Calculated properties

Zr2CO (R-3m, No. 166), (0001) facet, terminated by half a plane of O over Zr; DFT-r2SCAN; specific surface energy: 1.39 J/m²
Ti2GeC MAX phase (P63/mmc), (10-10) surface, ending in Ge (out of Ti2Ge) over 2 Ti (out of Ti2Ge) and 2 C; DFT-r2SCAN; specific surface energy: 1.83 J/m²
spinel Ni3O4, (100) facet, terminated by half a plane of Ni over Ni2O4; DFT-r2SCAN; specific surface energy: 1.27 J/m²
barium pyrosulfate (BaS2O7) (P-1, No. 2), (01-1) facet, terminated by O over S and 2 O; DFT-r2SCAN; specific surface energy: 0.24 J/m²
Ta4MoFe (P4/mmm, No. 123), (100) facet, terminated by half a plane of Ta2Mo over Ta2Fe; DFT-r2SCAN; specific surface energy: 3.31 J/m²
Ca4RhAg (C2/c, No. 15), (110) facet, terminated by Ag over Ca; DFT-r2SCAN; specific surface energy: 0.56 J/m²
AgRuO4 (I41/a, No. 88), (101) facet, terminated by O over O, Ru, O, O and Ag; DFT-r2SCAN; specific surface energy: 0.58 J/m²
Y3Au2Al (P4/mmm, No. 123), (100) facet, terminated by half a plane of Au2Al over 3 Y; DFT-r2SCAN; specific surface energy: 1.36 J/m²
lanthanum pentaphosphide (LaP5) (P21/m, No. 11), (010) facet, terminated by P over half a plane of P, half a plane of P, P and La2P2; DFT-r2SCAN; specific surface energy: 0.75 J/m²
moganite (silica) (C2/c, No. 15), (001) facet, terminated by O over Si; DFT-r2SCAN; specific surface energy: 2.35 J/m²; vs expt.: SiO2 (phase not stated): mean surface energy = 0.287 J/m²
Ti2Bi (I4/mmm), (101) surface, ending in half a plane of Ti over Bi; DFT-r2SCAN; specific surface energy: 1.38 J/m²
Zn2TeSe (I-42d), (110) surface, ending in Zn over TeSe; r2SCAN+rVV10; specific surface energy: 0.48 J/m²
γ-TeO2 (P212121), (001) surface, ending in O over Te; DFT-r2SCAN; specific surface energy: 0.48 J/m²
BaY2ZnO5 (Pnma, No. 62), (100) facet, terminated by 2 O over Y; DFT-r2SCAN; specific surface energy: 1.20 J/m²
La4GeSe3 (I4/mmm), (100) surface, ending in La4GeSe3 over La4GeSe3; r2SCAN+rVV10; specific surface energy: 0.76 J/m²
SrMnSbF (P4/nmm, No. 129), (100) facet, terminated by SrMnSbF over SrMnSbF; DFT-r2SCAN; specific surface energy: 0.80 J/m²